DFT results

monoclinic Cd2MgTe3 in Cc; r²SCAN+rVV10 (remark: without LO-TO splitting); top zone-centre optical mode 259 cm⁻¹
triclinic InAu2SbSe4 in P1; r²SCAN+rVV10 (remark: without LO-TO splitting); top zone-centre optical mode 240 cm⁻¹
arsenopyrite-type FeSbS; r2SCAN (remark: without LO-TO splitting); top zone-centre optical mode 413 cm⁻¹
hexagonal In2MgP2 in P63/mmc; r2SCAN (remark: without LO-TO splitting); top zone-centre optical mode 300 cm⁻¹